Simulation summary

| compound | system | functional | remark | Fermi contact hyperfine coupling of ³⁹K [MHz] | b for ³⁹K (A∥ = a + 2b) [MHz] |
|---|---|---|---|---|---|
| alpha-quartz silica | defect pair of the potassium interstitial and a boron-on-silicon substitution, charge +1, spin 1/2, about C1 symmetry, nucleus: K with 7 O at 2.44 to 2.93 Å, part of the defect, 2.44 Å from the atom with the most spin | DD-PBE0 on HSE06 geometries | the isotropic part lacks core polarization | -1.71 | 0.10 |
| 2H-aluminum nitride | potassium-on-aluminum substitution, charge -1, spin 1/2, about Cs symmetry, nucleus: K with 5 N at 2.29 to 3.10 Å, part of the defect, 2.29 Å from the atom with the most spin | HSE06 hybrid DFT | the isotropic part lacks core polarization | 13.9 | 7.45 |